Computed values

r²SCAN+rVV10 gives P21/c-phase HfO2 with 6.25% of cation sites Al, 6.25% of cation sites Y and 3.12% of O sites vacant to compensate charge (σ = 0, single SQS configuration, Hf28Al2Y2O62) an effective coordination of Al atoms of 5.2, a mean bond length of aluminum atoms of 1.910 Å, an effective coordination of Hf atoms of 6.5, a mean bond length of hafnium atoms of 2.117 Å, an effective coordination of Y atoms of 6.8 and a mean bond length of yttrium atoms of 2.256 Å.

r²SCAN+rVV10 predicts that wurtzite Al0.67Sc0.33N with substitutional Mg (2.08% of cations) and substitutional O (2.08% of anions) (σ = 0, single SQS configuration, Al31Sc16MgN47O) has an effective coordination of Al atoms of 4.0, a mean bond length of aluminum atoms of 1.906 Å, an effective coordination of Sc atoms of 4.0, a mean bond length of scandium atoms of 2.072 Å, an effective coordination of Mg atoms of 4.0 and a mean bond length of magnesium atoms of 2.044 Å.

r²SCAN+rVV10 gives wurtzite AlN with Y on 25% of the cation sites (stress-free, one quasi-random Al36Y12N48 cell) an effective coordination of Al atoms of 3.9, a mean bond length of aluminum atoms of 1.914 Å, an effective coordination of Y atoms of 4.1, a mean bond length of yttrium atoms of 2.224 Å, an effective coordination of N atoms of 3.5 and a mean bond length of nitrogen atoms of 1.944 Å.

r²SCAN+rVV10 gives nitrogen-deficient layered hexagonal Al0.67Sc0.33N (no buckling allowed) with Zn at a cation fraction of 6.25% compensated by vacancies at 2.08% of the nitrogen positions (σ = 0, single SQS configuration, Al29Sc16Zn3N47) an effective coordination of Al atoms of 4.5, a mean bond length of aluminum atoms of 1.975 Å, an effective coordination of Sc atoms of 4.7, a mean bond length of scandium atoms of 2.104 Å, an effective coordination of Zn atoms of 4.0 and a mean bond length of zinc atoms of 2.060 Å.

r²SCAN+rVV10 gives layered hexagonal AlN alloyed with Y (16.7% of the cation sublattice), flat layers imposed (-1% biaxial strain relative to the wurtzite phase's (0001) plane, one Al40Y8N48 SQS cell) an effective coordination of Al atoms of 3.3, a mean bond length of aluminum atoms of 1.817 Å, an effective coordination of Y atoms of 4.3, a mean bond length of yttrium atoms of 2.161 Å, an effective coordination of N atoms of 3.0 and a mean bond length of nitrogen atoms of 1.830 Å.

r²SCAN+rVV10 gives Hf0.5Zr0.5O2 with the monoclinic P21/c structure, Al acceptors on 12.5% of the cation sublattice, O-site vacancies (3.12%) providing charge compensation (in-plane lattice fixed to the polar phase's (111) plane at 0% biaxial strain, most stable orientation of this phase, one Hf14Zr14Al4O62 special quasirandom structure) (remark: the monoclinic phase is strongly distorted) an effective coordination of Al atoms of 5.1, a mean bond length of aluminum atoms of 1.885 Å, an effective coordination of Hf atoms of 6.2, a mean bond length of hafnium atoms of 2.109 Å, an effective coordination of Zr atoms of 6.0 and a mean bond length of zirconium atoms of 2.115 Å.

r²SCAN+rVV10 gives layered hexagonal AlN alloyed with In (8.33% of the cation sublattice), flat layers imposed (0% biaxial strain relative to the wurtzite phase's (0001) plane, one Al44In4N48 SQS cell) an effective coordination of Al atoms of 3.4, a mean bond length of aluminum atoms of 1.818 Å, an effective coordination of In atoms of 3.9, a mean bond length of indium atoms of 2.044 Å, an effective coordination of N atoms of 3.3 and a mean bond length of nitrogen atoms of 1.825 Å.

r²SCAN+rVV10 predicts that AlN, layered hexagonal, buckling suppressed by constraint, cation-site dopants Mg (8.33%) and Ti (8.33%) (-3% biaxial strain relative to the wurtzite phase's (0001) plane, one Al40Mg4Ti4N48 SQS cell) has an effective coordination of Al atoms of 3.2, a mean bond length of aluminum atoms of 1.766 Å, an effective coordination of Mg atoms of 3.4, a mean bond length of magnesium atoms of 1.888 Å, an effective coordination of Ti atoms of 3.5 and a mean bond length of titanium atoms of 1.836 Å.

r²SCAN+rVV10 predicts that HfO2 with the monoclinic P21/c structure, Al acceptors on 6.25% of the cation sublattice, O-site vacancies (1.56%) providing charge compensation (in-plane lattice fixed to the polar phase's (111) plane at +3% biaxial strain, most stable orientation of this phase, one Hf30Al2O63 special quasirandom structure) has an effective coordination of Al atoms of 5.0, a mean bond length of aluminum atoms of 1.920 Å, an effective coordination of Hf atoms of 6.6, a mean bond length of hafnium atoms of 2.121 Å, an effective coordination of O atoms of 3.3 and a mean bond length of oxygen atoms of 2.107 Å.

r²SCAN+rVV10 predicts that zb-AlN:La with La on 8.33% of cation sites (σ = 0, single SQS configuration, Al44La4N48) has an effective coordination of Al atoms of 4.0, a mean bond length of aluminum atoms of 1.904 Å, an effective coordination of La atoms of 4.0, a mean bond length of lanthanum atoms of 2.311 Å, an effective coordination of N atoms of 3.7 and a mean bond length of nitrogen atoms of 1.907 Å.

r²SCAN+rVV10 predicts that wz-Al0.75Sc0.25N:Zn,Si with 2.08% Zn and 2.08% Si as percentages of all cation sites (σ = 0, single SQS configuration, Al34Sc12SiZnN48) has an effective coordination of Al atoms of 4.0, a mean bond length of aluminum atoms of 1.900 Å, an effective coordination of Sc atoms of 4.0, a mean bond length of scandium atoms of 2.071 Å, an effective coordination of Zn atoms of 4.0 and a mean bond length of zinc atoms of 2.038 Å.

r²SCAN+rVV10 gives wz-Al0.75Sc0.25N:Zn,Si with 4.17% Zn and 4.17% Si as percentages of all cation sites (σ = 0, single SQS configuration, Al32Sc12Si2Zn2N48) an effective coordination of Al atoms of 4.0, a mean bond length of aluminum atoms of 1.898 Å, an effective coordination of Si atoms of 4.0, a mean bond length of silicon atoms of 1.779 Å, an effective coordination of Sc atoms of 4.0 and a mean bond length of scandium atoms of 2.073 Å.

r²SCAN+rVV10 predicts that layered hexagonal Al0.75Sc0.25N alloyed with B (8.33% of the cation sublattice), flat layers imposed (σ = 0, single SQS configuration, Al32Sc12B4N48) has an effective coordination of Al atoms of 4.2, a mean bond length of aluminum atoms of 1.941 Å, an effective coordination of B atoms of 3.0, a mean bond length of boron atoms of 1.525 Å, an effective coordination of Sc atoms of 4.7 and a mean bond length of scandium atoms of 2.103 Å.

r²SCAN+rVV10 predicts that Pca2₁ Hf0.5Zr0.5O2 with 6.25% Al on cation sites, compensated by vacancies on 1.56% of O sites ((001) layer biaxially strained by +1%, one Hf15Zr15Al2O63 quasirandom cell, no configurational averaging) has an effective coordination of Al atoms of 4.9, a mean bond length of aluminum atoms of 1.898 Å, an effective coordination of Hf atoms of 6.5, a mean bond length of hafnium atoms of 2.129 Å, an effective coordination of Zr atoms of 6.4 and a mean bond length of zirconium atoms of 2.139 Å.

r²SCAN+rVV10 gives Zn/Zr co-doped rocksalt AlN with 8.33% Zn and 8.33% Zr on the cation sites (σ = 0, single SQS configuration, Al40Zn4Zr4N48) an effective coordination of Al atoms of 5.9, a mean bond length of aluminum atoms of 2.038 Å, an effective coordination of Zr atoms of 5.9, a mean bond length of zirconium atoms of 2.145 Å, an effective coordination of Zn atoms of 5.8 and a mean bond length of zinc atoms of 2.140 Å.

r²SCAN+rVV10 gives zinc blende AlN with Ge on 6.25% of the cation sites and compensating vacancies on 2.08% of the cation sites (stress-free, one quasi-random Al44Ge3N48 cell) an effective coordination of Al atoms of 4.0, a mean bond length of aluminum atoms of 1.888 Å, an effective coordination of Ge atoms of 3.9, a mean bond length of germanium atoms of 1.869 Å, an effective coordination of N atoms of 3.9 and a mean bond length of nitrogen atoms of 1.887 Å.

r²SCAN+rVV10 gives zb-Al0.83Sc0.17N:Gd with Gd on 4.17% of cation sites (σ = 0, single SQS configuration, Al38Sc8Gd2N48) an effective coordination of Al atoms of 4.0, a mean bond length of aluminum atoms of 1.907 Å, an effective coordination of Sc atoms of 4.0, a mean bond length of scandium atoms of 2.066 Å, an effective coordination of Gd atoms of 4.0 and a mean bond length of gadolinium atoms of 2.212 Å.

r²SCAN+rVV10 predicts that zinc blende Al0.75Sc0.25N with Ga on 8.33% of the cation sites (stress-free, one quasi-random Al32Sc12Ga4N48 cell) has an effective coordination of Al atoms of 4.0, a mean bond length of aluminum atoms of 1.907 Å, an effective coordination of Sc atoms of 4.0, a mean bond length of scandium atoms of 2.065 Å, an effective coordination of Ga atoms of 4.0 and a mean bond length of gallium atoms of 1.958 Å.

r²SCAN+rVV10 predicts that zb-AlN:In with In on 41.7% of cation sites (σ = 0, single SQS configuration, Al28In20N48) has an effective coordination of Al atoms of 4.0, a mean bond length of aluminum atoms of 1.909 Å, an effective coordination of In atoms of 4.0, a mean bond length of indium atoms of 2.137 Å, an effective coordination of N atoms of 3.6 and a mean bond length of nitrogen atoms of 1.968 Å.

r²SCAN+rVV10 gives monoclinic P21/c Hf0.5Zr0.5O2 with 6.25% Al substitution on the cation sublattice and, on the O sublattice, 1.56% charge-compensating plus 3.12% uncompensated vacancies (σ = 0, single SQS configuration, Hf15Zr15Al2O61) an effective coordination of Al atoms of 5.2, a mean bond length of aluminum atoms of 1.927 Å, an effective coordination of Hf atoms of 6.5, a mean bond length of hafnium atoms of 2.122 Å, an effective coordination of Zr atoms of 6.2 and a mean bond length of zirconium atoms of 2.127 Å.

r²SCAN+rVV10 predicts that Zn/Ti co-doped rocksalt Al0.67Sc0.33N with 4.17% Zn and 4.17% Ti on the cation sites (σ = 0, single SQS configuration, Al28Sc16Ti2Zn2N48) has an effective coordination of Al atoms of 5.8, a mean bond length of aluminum atoms of 2.072 Å, an effective coordination of Sc atoms of 5.9, a mean bond length of scandium atoms of 2.165 Å, an effective coordination of Zn atoms of 5.8 and a mean bond length of zinc atoms of 2.179 Å.

r²SCAN+rVV10 gives w-AlN:Y with Y at 33.3% of cation sites ((0001) layer biaxially strained by 0%, one Al32Y16N48 quasirandom cell, no configurational averaging) an effective coordination of Al atoms of 3.9, a mean bond length of aluminum atoms of 1.922 Å, an effective coordination of Y atoms of 4.1, a mean bond length of yttrium atoms of 2.228 Å, an effective coordination of N atoms of 3.4 and a mean bond length of nitrogen atoms of 1.967 Å.

r²SCAN+rVV10 gives layered hexagonal (held flat) AlN with Sb on 16.7% of the cation sites (stress-free, one quasi-random Al40Sb8N48 cell) an effective coordination of Al atoms of 4.4, a mean bond length of aluminum atoms of 1.957 Å, an effective coordination of Sb atoms of 3.8, a mean bond length of antimony atoms of 2.170 Å, an effective coordination of N atoms of 4.2 and a mean bond length of nitrogen atoms of 1.972 Å.

r²SCAN+rVV10 gives zinc blende AlN with Lu on 8.33% of the cation sites (stress-free, one quasi-random Al44Lu4N48 cell) an effective coordination of Al atoms of 4.0, a mean bond length of aluminum atoms of 1.899 Å, an effective coordination of Lu atoms of 4.0, a mean bond length of lutetium atoms of 2.131 Å, an effective coordination of N atoms of 3.9 and a mean bond length of nitrogen atoms of 1.907 Å.

r²SCAN+rVV10 gives wurtzite AlN with 6.25% Mg on the cation sublattice compensated by V_N on 2.08% of N sites (σ = 0, single SQS configuration, Al45Mg3N47) an effective coordination of Al atoms of 3.9, a mean bond length of aluminum atoms of 1.887 Å, an effective coordination of Mg atoms of 3.6, a mean bond length of magnesium atoms of 2.015 Å, an effective coordination of N atoms of 4.0 and a mean bond length of nitrogen atoms of 1.892 Å.

r²SCAN+rVV10 gives NaCl-type Al0.67Sc0.33N with Gd substituting 4.17% of the cations (σ = 0, single SQS configuration, Al30Sc16Gd2N48) an effective coordination of Al atoms of 5.8, a mean bond length of aluminum atoms of 2.083 Å, an effective coordination of Sc atoms of 5.9, a mean bond length of scandium atoms of 2.174 Å, an effective coordination of Gd atoms of 5.9 and a mean bond length of gadolinium atoms of 2.263 Å.

r²SCAN+rVV10 predicts that cubic (B1) AlN with 2.08% cation-site Mg and 2.08% anion-site O substitution (σ = 0, single SQS configuration, Al47MgN47O) has an effective coordination of Al atoms of 6.0, a mean bond length of aluminum atoms of 2.017 Å, an effective coordination of Mg atoms of 6.0, a mean bond length of magnesium atoms of 2.086 Å, an effective coordination of N atoms of 6.0 and a mean bond length of nitrogen atoms of 2.018 Å.

r²SCAN+rVV10 gives layered hexagonal (held flat) AlN with Ca on 8.33% of the cation sites and Hf on 8.33% of the cation sites (stress-free, one quasi-random Al40Ca4Hf4N48 cell) an effective coordination of Al atoms of 4.4, a mean bond length of aluminum atoms of 1.960 Å, an effective coordination of Ca atoms of 4.9, a mean bond length of calcium atoms of 2.221 Å, an effective coordination of Hf atoms of 4.8 and a mean bond length of hafnium atoms of 2.085 Å.

r²SCAN+rVV10 gives NaCl-type Al0.67Sc0.33N with Lu substituting 4.17% of the cations (σ = 0, single SQS configuration, Al30Sc16Lu2N48) an effective coordination of Al atoms of 5.8, a mean bond length of aluminum atoms of 2.080 Å, an effective coordination of Sc atoms of 5.9, a mean bond length of scandium atoms of 2.170 Å, an effective coordination of Lu atoms of 5.9 and a mean bond length of lutetium atoms of 2.206 Å.

r²SCAN+rVV10 gives wurtzite Al0.67Sc0.33N with B on 2.08% of the cation sites (stress-free, one quasi-random Al31Sc16BN48 cell) an effective coordination of Al atoms of 4.0, a mean bond length of aluminum atoms of 1.905 Å, an effective coordination of Sc atoms of 4.0, a mean bond length of scandium atoms of 2.078 Å, an effective coordination of B atoms of 3.0 and a mean bond length of boron atoms of 1.518 Å.

r²SCAN+rVV10 gives NaCl-type AlN with Dy substituting 16.7% of the cations (σ = 0, single SQS configuration, Al40Dy8N48) an effective coordination of Al atoms of 5.4, a mean bond length of aluminum atoms of 2.046 Å, an effective coordination of Dy atoms of 5.8, a mean bond length of dysprosium atoms of 2.273 Å, an effective coordination of N atoms of 5.3 and a mean bond length of nitrogen atoms of 2.069 Å.

r²SCAN+rVV10 predicts that wz-AlN:Ga,La with 16.7% Ga and 16.7% La as percentages of all cation sites (σ = 0, single SQS configuration, Al32Ga8La8N48) has an effective coordination of Al atoms of 3.9, a mean bond length of aluminum atoms of 1.914 Å, an effective coordination of Ga atoms of 3.9, a mean bond length of gallium atoms of 1.971 Å, an effective coordination of La atoms of 4.1 and a mean bond length of lanthanum atoms of 2.346 Å.